Formula  Symmetry  Method  Result
MnO16Ti7  P21/m  r2SCAN  volume 11.2 Å³/atom
Co3FeGa2  P4/mmm  r2SCAN  density 8.86 g/cm³; energy above competing phases 25 meV/atom; cohesive energy 4.28 eV/atom; states at Fermi level 0.33 per eV per atom